Task: estimate the HSE06 ΔSCF on r2SCAN geometries result for the (H_i + As_Si) complex in 4H-SiC (4H polytype, charge 0, on the Si site with 4 C at 1.88 to 1.89 Å, atom: As with 1 H at 1.89 Å and 4 C at 1.93 to 1.96 Å, part of the defect) (remark: such values missed their lab check).
Answer: As 3d XPS chemical shift vs. As on the Si site (q = +1) -0.69 eV

Task: estimate the PBEsol ΔSCF on r2SCAN+rVV10 geometries result for an In atom (in Cl3HHfInO2; bonded to 2 O, and to 2 O of the surface) of the adsorbed product of the step In-O-H* + HfCl4 → In-O-HfCl3* + HCl (earlier: InMe3 binds at O-H and loses Me as CH4, then H2O replaces the grafted group's Me with OH, releasing CH4 (twice)) on hydroxylated α-cristobalite SiO2(101) (single silanols, 4.9 OH/nm²) (adsorbed at an areal density of 0.61/nm²) (remark: its lab check passed, but had no case like this; its calibration, in a metal, may not carry over; the product may have lower forms).
Answer: EB(In 3d5/2) (adsorbate-free surface E_vac = 0, calibrated to one experimental line) 451.37 eV

Task: estimate the r2SCAN result for an O atom (bonded to 1 In and 3 Zn; 2.76 Å from the defect) at interstitial H (charge +1; as a hydroxyl; nearest metals Zn at 2.4 Å, Zn at 2.5 Å, Zn at 2.6 Å, In at 2.7 Å and Zn at 2.9 Å) in a-InGaZnO4 (remark: such values missed their lab check; a learned potential made the glass; includes a lasting rearrangement of the glass).
Answer: ¹⁷O QCC (C_Q) 2.22 MHz and asymmetry parameter η of the electric field gradient tensor 0.20

Q: What does r2SCAN+rVV10 give for one CO molecule in organosilicate glass (SiCOH) with CH2 as a quarter of its bridges (modelled as Si32C16O48H32) (at one cell's bottleneck, in a ring of 7 Si, 1 C and 6 O atoms, centred 2.02 Å from the nearest atom of the undisturbed glass, closest contact O to H 2.13 Å) (remark: not checked against measurements; the glass is a bond-switching model)?
A: The activation energy of permeability (peak of the lowest-barrier path across the glass, gas-phase reference) is 1.00 eV, the diffusion barrier (highest point on the lowest-barrier path through the glass, relative to the lowest-energy site) is 1.29 eV and the zero-point energy (ZPE) correction to the energy barrier for permeation is 0.05 eV.

Task: estimate the PBE0-D3(BJ)//ωB97X-D3(BJ) result for the gas-phase ion-pair formation e⁻ + Mo(NtBu)2(OH)2 → Mo(NtBu)2(OH)⁺ + OH⁻ + e⁻ (remark: not checked against measurements).
Answer: minimum energy thermochemically required for the reaction at 0 K 9.66 eV

Q: What does LDA on r2SCAN geometries give for slip on (010) with slip vector [001] in tetragonal TiO2 (P42/mnm) (interplanar spacing 0.90 Å at the slip plane) (remark: not checked against measurements; the crystal is soft or unstable, so it depends on the cell's height)?
A: The unstable stacking fault energy γ_usf with relaxation only normal to the slip plane is 2045 mJ/m².

Q: What does PBEsol give for Al,Ce-codoped t-Hf0.5Zr0.5O2 (P42/nmc) with 12.5% Al and 6.25% Ce on the cation sublattice and 3.12% of O sites vacant for charge compensation (fully relaxed, single Hf13Zr13Al4Ce2O62 SQS) (remark: the same calculation in r2SCAN+rVV10 missed its lab check; the tetragonal cell is distorted, and is tetragonal only on average)?
A: The E − E_Pca2_1 is -49.0 meV per formula unit.

Q: What does r2SCAN give for a Ge_N center in wurtzite GaN (total spin moment of 0 μB in the +5 charge state and 1 μB in the +4 charge state, with a metastable structure in the +4 charge state) (remark: it has rearranged away from the named sites; the same atoms are lower as another defect; one charge is never the lowest (negative U); an unsure charge correction)?
A: The ΔQ (+5/+4) is 5.29 amu^½ Å and the peak atomic displacement for the +5/+4 charge-state pair is 0.42 angstrom.

Q: What does harmonic transition-state theory on optB88-vdW//rev-vdW-DF2 give for the reaction CoCl* → Co* + Cl* on Co/Si-terminated CoSi(100) precovered with 15.4 Si per nm² (1.17 nm² cell) (remark: the same calculation in rev-vdW-DF2 missed its lab check on clean surfaces' barriers; the surface itself rearranges; the layer rearranges into a higher form than its reference, and a lower one may exist)?
A: The 200 °C forward rate constant, log10(k/s⁻¹) is 13.0, the 300 °C forward rate constant, log10(k/s⁻¹) is 13.0, the 400 °C forward rate constant, log10(k/s⁻¹) is 12.9 and the log10 of the backward rate constant in site⁻¹ s⁻¹ at 300 °C and unit coverages is 1.7.

Q: What does harmonic transition-state theory on optB88-vdW//rev-vdW-DF2 give for H2* + Cl* → HCl* + H* on Ru(0001) predosed to 6.9 Cl per nm² (slab area 1.02 × 10⁻¹⁴ cm² per cell) (remark: the same calculation in rev-vdW-DF2 missed its lab check on clean surfaces' barriers; an adsorbed state may be short-lived)?
A: The log10 of the backward rate constant in site⁻¹ s⁻¹ at 300 °C and unit coverages is 4.8.

Task: estimate the r2SCAN ΔSCF on r2SCAN+rVV10 geometries result for a surface F atom (bonded to Al of the adsorbate; 0.7 Å below the adsorbate-free surface's top heavy atom) beside reacted AlMe2Cl (split into CH3AlClF (with F from the slab, on F) and CH3 (on Si)) on silicon (100) surface in the 2×1 reconstruction with one fluorine atom bonded to each dimer atom (adsorbed at an areal density of 0.85/nm²) (remark: its lab check passed, but had no case like this; other products may be lower).
Answer: EB(F 1s) (adsorbate-free surface E_vac = 0, calibrated to one experimental line) 691.10 eV

Q: What does LAK + Boltzmann transport with a constant mean free path give for orthorhombic ZrIr (Cmcm) (crystal structure from r2SCAN, cell edges a, c, b in order of increasing length) (remark: the same calculation in r2SCAN missed its lab check; a component's sign depends on the scattering that is assumed; so anisotropic that a polycrystal's value can lie far from the mean)?
A: The 295 K ordinary Hall coeff. (low field, B along a, − for electrons, + for holes) is 11.1 ×10⁻¹⁰ m³/C, the ordinary low-field Hall coefficient RH for B ∥ b at 295 K (negative for electrons) is 1.37 ×10⁻¹⁰ m³/C, the ordinary Hall resistivity per unit field ρH/B at 295 K for weak B along c (negative for electron-like conduction) is 3.86 ×10⁻¹⁰ m³/C and the orientation-averaged normal Hall coefficient at 295 K (low field, negative for n-type conduction) is 5.44 ×10⁻¹⁰ m³/C.

Task: estimate the HSE06 + transition-state theory with a kT/h prefactor result for a germanium dangling bond with two Si back-bonds and one Ge back-bond near the SiO2/Si0.75Ge0.25(001) interface, Si0.75Ge0.25 relaxed (1.4 Å into the Si0.75Ge0.25 from interface 1, total charge 0, reaction: Ge• + H2 → Ge-H + H) (remark: one path at one site in one model; the released atom ends up bonded, not free; an end point may not be fully relaxed; the reactants have a lower arrangement; this method missed its lab check).
Answer: decadic logarithm of the forward rate constant in 1/s, corrected for zero-point energy, at 125 °C -1.8 and decadic logarithm of the forward rate constant in 1/s, corrected for zero-point energy, at 400 °C 4.4

Q: What does HSE06 ΔSCF on r2SCAN geometries give for a Zn atom (neighbours O at 1.94, 2.10 and 2.13 Å; H at 1.68 Å; nearest metal Zn at 2.71 Å; 1.68 Å from the defect) at interstitial H (charge -1; as H on metal; nearest metals Zn at 1.7 Å, Zn at 2.0 Å, Zn at 2.2 Å, Zn at 3.0 Å and Ga at 3.2 Å) in amorphous Ga-Zn-O with Ga:Zn = 1:5 (remark: not checked against measurements; a learned potential made the glass; usually not the lowest form at this charge; without the cell's charged background, about 0.2 eV higher per unit of positive charge)?
A: The EB(Zn 2p) − ⟨EB(Zn 2p, defect-free film)⟩ is -0.04 eV.

Q: What does r2SCAN+rVV10 give for polar orthorhombic (Pca21) HfO2 with N on 3.12% of the anion sites and compensating vacancies on 1.56% of the O sites ((111) film at +2% biaxial strain, Hf32O61N2 cell)?
A: The effective coordination number of hafnium is 6.6, the mean bond length of hafnium atoms is 2.141 angstrom, the effective coordination number of oxygen is 3.4, the mean bond length of oxygen atoms is 2.142 angstrom, the effective coordination number of nitrogen is 3.8 and the mean bond length of nitrogen atoms is 2.127 angstrom.

Q: What does PBE0-D3(BJ)//ωB97X-D3(BJ) give for gas-phase SiCl3⁺ formation via e⁻ + Zr(SiCl3)Cl3 → ZrCl3 + SiCl3⁺ + 2e⁻ (remark: not checked against measurements)?
A: The minimum energy thermochemically required for the reaction at 0 K is 10.38 eV.